First-principles data

Crystal	Space group	Case	Method	Remark	Result
Cu3Ag4AuAl	Cm	-	EAM (force field)	-	volume per atom 15.5 Å³/atom
K2CuPbN6O12	Fmmm	neutral Pb-on-K antisite, 44-atom cell	HSE	-	density of electronic states g(E) within roughly 0.4 eV on either side of the Fermi level 0.004 states/eV per atom; total spin magnetic moment of the cell 1 μ_B; max. atomic spin moment m_s 0.675 μ_B
Pd2Co2Ni2Si3	Amm2	-	r²SCAN	doubtful: a missing or small moment may come from starting with too little spin, or none	D_calc 8.235 g cm⁻³; average distance from each atom to its closest neighbor 2.291 Å; lattice parameter a 3.522 Å; lattice parameter b 10.01 Å; c-axis lattice parameter 6.090 Å
Hf5TiN6	P-6m2	neutral Ti vacancy, 48-atom cell	GGA-PBEsol	-	density of electronic states g(E) within roughly 0.4 eV on either side of the Fermi level 0.261 states/eV per atom